hcp ruthenium (P6₃/mmc) by DFT (LDA) → density of states within about 0.2 eV of the Fermi level 0.831 states/eV per atom
CuPd₃Sn₄ (P-3m1) by DFT-PBE → density of states within about 0.2 eV of the Fermi level 0.415 states/eV per atom
Ge₂Pt₆Si (P-6) by DFT-PBE → density of states within about 0.2 eV of the Fermi level 0.233 states/eV per atom
AgAu₃In (P3m1), (0001) in-plane biaxial strain of -2% by LAK → density of states within about 0.2 eV of the Fermi level 0.300 states/eV per atom
WMo2 (P-3m1), +1.5% uniaxial strain along [0001] by DFT-PBE → density of states within about 0.2 eV of the Fermi level 0.573 states/eV per atom, mean Fermi velocity 7.275 10⁵ m/s, energy relative to the unstrained cell 3.130 meV/atom, uniaxial stress, positive in tension 4.267 GPa
rock-salt cadmium telluride by DFT-r2SCAN → density of states within about 0.2 eV of the Fermi level 0.339 states/eV per atom, mean Fermi velocity 5.167 10⁵ m/s
As₂Nb₃P₂Ta (Cm), (001) in-plane biaxial strain of -2% by DFT-r2SCAN → density of states within about 0.2 eV of the Fermi level 0.148 states/eV per atom, energy relative to the unstrained cell 13.09 meV/atom, mean in-plane stress, positive in tension -6.258 GPa
alpha-gallium, (100) in-plane biaxial strain of +2.4% by rSCAN → density of states within about 0.2 eV of the Fermi level 0.199 states/eV per atom
ordered PdGe₀.₅Si₀.₅ (P2₁/m), +3% [001]/[100] shear strain by DFT-PBE → density of states within about 0.2 eV of the Fermi level 0.296 states/eV per atom
Al₂CuNi (P4/mmm) by DFT (LDA) → density of states within about 0.2 eV of the Fermi level 0.216 states/eV per atom, mean Fermi velocity 9.502 10⁵ m/s
ordered Zr₀.₅Hf₀.₅N (Pmmn), constrained to the ZrTiN₂ lattice by DFT (LDA) → density of states within about 0.2 eV of the Fermi level 0.269 states/eV per atom
ordered W₀.₈Mo₀.₂N (P-6m2), under biaxial strain of +2% in the (0001) plane, other dimensions fixed by DFT-PBEsol → density of states within about 0.2 eV of the Fermi level 0.557 states/eV per atom, energy relative to the unstrained cell 20.26 meV/atom, mean in-plane stress, positive in tension 15.85 GPa